Simulation summary

| Compound | Space group | System | Functional | Calculated band gap [eV] |
|---|---|---|---|---|
| beta-yttrium pyrosilicate | C2/m, No. 12 | - | Hartree-Fock | 14.92 |
| scandium platinum silicide (ScPt₂Si₂) | I4/mmm, No. 139 | lattice fixed to that of ScNi₂Si₂ | HISS | 0.00 |
| BaAu₂Sn₂ intermetallic | I4/mmm, No. 139 | - | HSE12s | 0.00 |
| La₂Pd₂PNO₂ | P4mm, No. 99 | - | DFT-HSE06 | 0.00 |